First-principles data

Task: estimate the r2SCAN meta-GGA result for InGa4Sb3P2 [Imm2].
Answer: average bond length from P to its 4 closest atoms 2.460 Å

Q: What does DFT-LDA give for MnGa4 [Im-3m]?
A: The atomic volume is 16 Å³ per atom.

Task: estimate the vdW-DF-C09 result for Cd6SSe4Te [P3m1] (remark: doubtful: the gap is so narrow that the bands may be crossed or inverted).
Answer: calculated bandgap energy 0.0 eV

Q: What does rSCAN give for Sc3ZnAl2 [P4/mmm] ((110)-plane biaxial strain: +3%)?
A: The density of electronic states g(E) within roughly 0.2 eV on either side of the Fermi level is 0.526 states/eV per atom.

Task: estimate the SCAN result for ScYN2 [P4mm] (remark: doubtful).
Answer: electron effective mass m* 0.23 m_e

Task: estimate the r2SCAN-L result for Hg3SSe2 [P3m1] (at the lattice parameters of Cd3SSe2).
Answer: calculated bandgap energy 0.0 eV

Q: What does r2SCAN meta-GGA give for Sc2ZnO4 [R3m] (4 GPa) (remark: without LO-TO splitting)?
A: The highest optical phonon frequency at Γ is 685 1/cm.

Q: What does DFT (PBEsol) give for Ti2TaMo3 [Cmmm] (+2% [100] uniaxial strain)?
A: The atomic volume is 16 Å³ per atom.

Q: What does mBEEF give for Cr2Zn [I4/mmm] (remark: not the ground state; doubtful)?
A: The density of electronic states g(E) within roughly 0.2 eV on either side of the Fermi level is 0.707 states/eV per atom and the mean Fermi speed is 2.534 10⁵ m/s.

Q: What does evGW0@r2SCAN give for RbLi2BiBr3Cl3 [P1] ((100)-plane biaxial strain: +0.5%)?
A: The calculated bandgap energy is 6.0 eV.

Q: What does DFT (PBEsol) give for Ag2AlBTe4 [I-4] (remark: doubtful)?
A: The total (electronic + ionic) dielectric constant is 12.

Task: estimate the r2SCAN+SOC result for Ti2B [R3m].
Answer: density of electronic states g(E) within roughly 0.2 eV on either side of the Fermi level 0.668 states/eV per atom

Task: estimate the HSE06 hybrid DFT result for ordered Si0.1Ge0.9 [Cm].
Answer: heat of formation 0.0 eV per atom

Task: estimate the r2SCAN meta-GGA result for Sc2In3GaN6 [C2/m].
Answer: density 6.958 g/cm3, mean distance to the closest neighbouring atom 2.226 Å, unit cell dimension a 10.59 Å, length of lattice vector b 3.223 Å, c-axis lattice parameter 9.077 Å and β (conventional cell) 115.1 °

Task: estimate the DFT (PBEsol) result for CdZrCu4 [F-43m] (remark: without LO-TO splitting).
Answer: highest optical phonon frequency at Γ 319 1/cm

Task: estimate the MACE-MPA-0 (machine-learned potential) result for LaAuCdGe2 [I-4m2] (remark: without LO-TO splitting).
Answer: highest optical phonon frequency at Γ 222 1/cm